First-principles data

amorphous oxide of In and Ga in the atomic ratio 3:1, interstitial H (charge +1) by r2SCAN (remark: not checked against measurements; a learned potential made the glass; with the core hole its sign may differ; some sites aren't minima in HSE06; some sites include a lasting rearrangement of the glass) => 1σ of ΔEB(O 1s, initial state) over 33 sites, each averaged over O within 4 Å of the defect except hydroxyl O, referenced to those atoms without the defect 0.07 eV
amorphous In-Zn oxide (In:Zn = 5:1), O vacancy (charge +2) by r2SCAN (remark: not checked against measurements; a learned potential made the glass; with the core hole its sign may differ; some sites aren't minima in HSE06; some sites include a lasting rearrangement of the glass) => 1σ of the initial-state O 1s ΔBE across 34 sites (mean over O within 4 Å of the defect, vs. the same atoms without the defect) 0.13 eV